Simulation summary

We ran DD-PBE0 on HSE06 geometries on the Lu<sub>Hf</sub>–Nb<sub>Hf</sub> complex in baddeleyite-type HfO<sub>2</sub> (charge -1, spin 1/2, about C1 symmetry, nucleus: Nb with 7 O at 2.00 to 2.27 Å, part of the defect and with the most spin) (remark: transition-metal guests' couplings missed their lab check; much of the isotropic part may be the PAW potential's error; the PAW potential put a test molecule's isotropic part far off; the orbital term is left out, and may be large) and found that its A<sub>iso</sub>(⁹³Nb) is -243 MHz.
We ran r2SCAN on HSE06 geometries on C on Si's site next to Ti on Si's site in beta-Si3N4 (space group P63/m) (charge -3, spin 1/2, about C1 symmetry, nucleus: N with 1 C at 1.43 Å, 1 Si at 1.70 Å and 1 Ti at 1.91 Å, 1.91 Å from the atom with the most spin) and found that its quadrupolar coupling constant C<sub>Q</sub> for nitrogen-14 is 2.73 MHz and its spin density integrated over the atom's Voronoi cell is -0.012 electrons.
When the reaction O-H* + ZnEt2 → O-ZnEt* + C2H6 (first ligand exchange) on Si0.5Ge0.5(100), with OH on each dimer's Si and H on its Ge, on alternate sides of the row (1.22 nm² cell) is calculated with transition-state theory on HSE06-D3(BJ)//r2SCAN+rVV10 (remark: r2SCAN+rVV10 missed its lab check on barriers; one random arrangement of the alloy), the common logarithm of the rate constant in s⁻¹ for the adsorbed reactant to cross the barrier at 300 °C is 6.2 and the common logarithm of the rate constant in s⁻¹ for the adsorbed reactant to cross the barrier at 400 °C is 7.2.
When Sn substituting for Cu at the Σ5 (310)[001] symmetric tilt grain boundary in θ-CuAl2 (solute coverage 2.2 atoms/nm²) is calculated with r2SCAN + Landauer transport (remark: this method missed its lab check on pure metals' clean boundaries; may include another fault beside the boundary; the solute changed the boundary's structure; may not be converged), the additional specific resistance due to the solute is 0.151 fΩ m², the areal resistance is 0.654 fΩ m², the average probability of electron reflection is 37.7 % and the G/A (Landauer) is 0.5761 ×10¹⁵ S/m².
We ran r2SCAN on HSE06 geometries on the Mg<sub>Ga</sub>–Mg<sub>Ga</sub> complex in monoclinic Ga<sub>2</sub>O<sub>3</sub> (charge 0, spin 1, on the Ga site with 4 O at a mean 1.84 Å and the Ga site with 6 O at a mean 2.00 Å, about C1 symmetry, nucleus: Mg with 4 O at 1.87 to 1.99 Å, part of the defect, 1.97 Å from the atom with the most spin) and found that its ²⁵Mg quadrupolar coupling constant C<sub>Q</sub> is -16.3 MHz and its spin density integrated over the atom's Voronoi cell is -0.008 electrons.
When the transition state of the gas-phase abstraction Ru(cymene)(tmm) + CH3 → Ru(cyclo[C(CH(CH2)(CH3))CHCHC(CH3)CHCH])(tmm) + CH4 (doublet path; cymene: p-cymene, tmm: trimethylenemethane) is calculated with ωB97X-D3(BJ), the interatomic distance R(C-H) of the cleaving bond is 1.32 angstrom, the MBO(C–H) for the breaking bond is 0.53, the r(C–H) for the bond being formed is 1.37 angstrom and the MBO(C···H) for the bond being formed is 0.54.
When a Ga atom (bonded to 4 O; 3.43 Å from the defect) at an O vacancy with one H 2.0 Å away (charge -1; as H on metal; the missing O was bonded to 1 In and 2 Ga; the metals nearest to the vacant site are In at 1.5 Å, Ga at 2.0 Å, Ga at 2.6 Å, Zn at 3.3 Å and Ga at 3.4 Å) in amorphous multicomponent oxide with In, Ga and Zn cations in a mole ratio of 2:3:1 is calculated with HSE06 on r2SCAN geometries (remark: such values missed their lab check; a learned potential made the glass; it may ionize in a larger cell; metals trap two of the electrons, and in HSE06 such forms are almost never as stable as charge +1), the NQCC C_Q for Ga-71 is 10.1 MHz.
When an O vacancy complexed with NH near the o-Hf<sub>0.5</sub>Zr<sub>0.5</sub>O<sub>2</sub>(100)/a-SiO<sub>2</sub> heterointerface (0.3 Å from interface 1, on the orthorhombic Hf<sub>0.5</sub>Zr<sub>0.5</sub>O<sub>2</sub> side) is calculated with TASK (remark: one site in one model; the passivant doesn't stay bonded at the defect; the defect moves or rebonds away from this site; includes a wider rearrangement of the stack; its depth differs with its charge; the same calculation in HSE06 missed its lab check), the trap energy above the o-Hf<sub>0.5</sub>Zr<sub>0.5</sub>O<sub>2</sub> valence band maximum, +5/+4 transition is 1.22 eV and the trap energy above the o-Hf<sub>0.5</sub>Zr<sub>0.5</sub>O<sub>2</sub> valence band maximum, +4/0 transition is 1.19 eV.
We ran DD-PBE0 on HSE06 geometries on the Ca<sub>Al</sub>–Cl<sub>O</sub> complex in α-Al<sub>2</sub>O<sub>3</sub> (space group R-3c) (net charge +2, spin quantum number 1, approx. C1 local symmetry) and found that its net spin magnetization summed over all Al sites is -0.04 electrons, its net spin magnetization summed over all Ca sites is 0.03 electrons, its net spin magnetization summed over all Cl sites is 0.01 electrons and its net spin magnetization summed over all O sites is 2.00 electrons.
When the reaction O-SbBr2* + H2O → O-SbBr(OH)* + HBr (co-reactant's ligand exchange; following O-H* + SbBr3 → O-SbBr2* + HBr; the grafted Sb is bonded to one O of the surface) on α-cristobalite SiO2(101) with 4.9 single silanols per nm² (1.63 nm² cell) is calculated with transition-state theory on HSE06-D3(BJ)//r2SCAN+rVV10 (remark: r2SCAN+rVV10 missed its lab check on barriers; a barrierless path may exist; a lower path may exist; the products lie above the transition state), the decadic logarithm of the rate per available site in 1/s, from the gas phase over the barrier, at 1 Torr and 100 °C is -1.9, the decadic logarithm of the rate per available site in 1/s, from the gas phase over the barrier, at 1 Torr and 200 °C is -1.3, the decadic logarithm of the rate per available site in 1/s, from the gas phase over the barrier, at 1 Torr and 300 °C is -0.9, the decadic logarithm of the rate per available site in 1/s, from the gas phase over the barrier, at 1 Torr and 400 °C is -0.6, the common logarithm of the rate constant in s⁻¹ for the adsorbed reactant to cross the barrier at 100 °C is 0.7 and the common logarithm of the rate constant in s⁻¹ for the adsorbed reactant to cross the barrier at 200 °C is 3.0.
When the loss of one H atom from adsorbed CH<sub>3</sub>CH<sub>2</sub>OH to the Ru(0001) surface, leaving CH<sub>2</sub>CH<sub>2</sub>OH* and H*, at an oxygen precoverage of 9.8 atoms per nm² (in-plane cell area 1.02 nm²) is calculated with rev-vdW-DF2 (remark: this method missed its lab check on clean surfaces' barriers), the reaction barrier measured from the adsorbed reactant is 0.95 eV, the reverse activation barrier from the separately adsorbed products is 0.31 eV and the E<sub>TS</sub>(covered) − E<sub>TS</sub>(clean), both relative to the gas phase is 0.03 eV.
We ran RPBE on r2SCAN geometries on an extra Hf atom in amorphous Ni50Ta50 (relaxed from the largest voids, mean over sites) (remark: not checked against measurements; a learned potential made the glass; other atoms move most in some hops) and found that its solution energy at the saddle point of the lowest-barrier hop, relative to bulk Hf is 1.95 eV.
When the gas-phase dissociative ionization e⁻ + LaCp2Br → LaCpBr + Cp⁺ + 2 e⁻ is calculated with ωB97M-V//ωB97X-D3(BJ) (remark: not checked against measurements), the thermochemical threshold at 0 K is 12.84 eV.
When an N atom (in C6H18N3Sn; bonded to 2 C and Sn) of reacted Sn(NMe2)4 (split into C6H18N3Sn (on Ni and Si) and C2H6N (on Si)) on bare NiSi(010), in the setting Pnma, whose b is the shortest axis (coverage 0.44 per nm²) is calculated with r2SCAN ΔSCF on r2SCAN+rVV10 geometries (remark: not checked against measurements; the thin slab distorts; the surface is metastable, as it has a lower form; other products may be lower; a charge-transfer final state, so the main line may lie higher), the N 1s BE shift vs. N bonded to 2 C and Sn in Sn(NMe2)4(g) (WF of adsorbate-free surface added) is -0.65 eV and the final-state (screening) part of the N 1s shift (relative to N bonded to 2 C and Sn in gaseous Sn(NMe2)4, after adding the adsorbate-free surface's work function) is -1.82 eV.
We ran r2SCAN+rVV10 on an isolated Au adatom on H-terminated Ge(100)-(2×1) (one H per dimer atom) (remark: this method missed its lab check on barriers; the search for paths was incomplete; the adatom is metastable, as it's lower once it enters or rearranges the surface; it may sink or react before it hops; it has partly or wholly broken a bond of the surface) and found that its adatom migration barrier for hopping in the most favorable direction is 0.773 eV and its adatom migration barrier for hopping in the second most favourable direction is 0.816 eV.
We ran r2SCAN+rVV10//rev-vdW-DF2 on CHCHCHCHCHCO* dissociation into CHCHCHCHCH* and CO* on Rh(100) (remark: not checked against measurements) and found that its ΔE of reaction with adsorbates at infinite separation is -0.42 eV.